Simulation summary

At the scalar-relativistic r²SCAN level, the isolated neutral Na–Ag diatomic system (b = 0 trajectory on the lowest electronic state found, as a function of relative translational energy) (remark: not checked against measurements) shows a distance of closest approach (at 1 eV) of 1.857 Å, a distance of closest approach (at 3 eV) of 1.713 Å, a distance of closest approach (at 10 eV) of 1.482 Å, a distance of closest approach (at 30 eV) of 1.244 Å, a distance of closest approach (at 100 eV) of 0.976 Å and a distance of closest approach (at 300 eV) of 0.727 Å.